Calculated properties

According to DFT-PBEsol, Hf3ScTi4Sb4 (space group I4mm) has a C33 of 207.7 GPa, a C44 of 60.33 GPa, a Poisson's ratio (Voigt–Reuss–Hill average) of 0.304, a polycrystalline P-wave velocity of 4.746 km/s, an aggregate shear-wave velocity VS of 2.518 km/s and a Debye temperature from elastic constants of 310.4 K.
At the HSE06+D3(BJ) level, S₂SnTe₂Zr (space group P3m1, No. 156) shows a C33 of 42.48 GPa, a C44 of 17.28 GPa and a Poisson's ratio (Voigt–Reuss–Hill average) of 0.266.
According to DFT-PBEsol, CHfTeZr (space group P6̄m2, No. 187) has a C33 of 287.3 GPa, a C44 of 124.4 GPa, a Poisson's ratio (Voigt–Reuss–Hill average) of 0.220, a polycrystalline P-wave velocity of 5.451 km/s, an aggregate shear-wave velocity VS of 3.265 km/s and a Debye temperature from elastic constants of 415.5 K.
At the DFT-PBEsol level, CaLu₂Ru (space group P4/mmm, No. 123) shows a C33 of 66.29 GPa, a C44 of 24.54 GPa, a direction-averaged Drude plasma frequency of 3.150 eV, an ωp (basal plane) of 2.724 eV, a c-axis unscreened plasma energy of 3.865 eV and a direction-averaged resistivity scaling figure of merit (ρ0λ) of 22.59 10⁻¹⁶ Ω m².
At the DFT-PBEsol level, Al₂GaInO₆ (space group R3m, No. 160) shows a C33 of 335.5 GPa, a C44 of 101.3 GPa, a Poisson's ratio (Voigt–Reuss–Hill average) of 0.322, a polycrystalline P-wave velocity of 7.621 km/s, an aggregate shear-wave velocity VS of 3.908 km/s and a Debye temperature from elastic constants of 598.0 K.
At the DFT-PBEsol level, InAlS2 (space group I4/mcm) shows a C33 of 123.8 GPa, a C44 of 25.24 GPa, a Poisson's ratio (Voigt–Reuss–Hill average) of 0.228, a polycrystalline P-wave velocity of 4.442 km/s, an aggregate shear-wave velocity VS of 2.636 km/s and a Debye temperature from elastic constants of 309.7 K.
According to DFT-PBEsol, TiW2Pt2Al3 (space group P4mm) has a C33 of 344.3 GPa, a C44 of 81.12 GPa and a Poisson's ratio (Voigt–Reuss–Hill average) of 0.352.
At the DFT-HSE06 level, WPt3Zn2 (space group P4/mmm) shows a C33 of 291.8 GPa, a C44 of 92.12 GPa, a Poisson's ratio (Voigt–Reuss–Hill average) of 0.300, a polycrystalline P-wave velocity of 4.425 km/s, an aggregate shear-wave velocity VS of 2.364 km/s and a Debye temperature from elastic constants of 321.5 K.